- dithallium tritelluride in #15: HSE06+SOC undoped conductivity over relaxation time (best conducting, 600 K) 0.015 ×10¹⁸ per Ω m s, undoped conductivity over relaxation time (best conducting, 900 K) 0.27 ×10¹⁸ per Ω m s, undoped conductivity over relaxation time (second, 600 K) 0.0077 ×10¹⁸ per Ω m s, undoped conductivity over relaxation time (second, 900 K) 0.15 ×10¹⁸ per Ω m s, undoped conductivity over relaxation time (third, 600 K) 0.0072 ×10¹⁸ per Ω m s, undoped conductivity over relaxation time (third, 900 K) 0.14 ×10¹⁸ per Ω m s
- Ga₂AgAsSe₂ in #119: HSE06+SOC undoped conductivity over relaxation time (a, 600 K) 0.00092 ×10¹⁸ per Ω m s, undoped conductivity over relaxation time (a, 900 K) 0.030 ×10¹⁸ per Ω m s, undoped conductivity over relaxation time (c, 600 K) 0.00065 ×10¹⁸ per Ω m s, undoped conductivity over relaxation time (c, 900 K) 0.021 ×10¹⁸ per Ω m s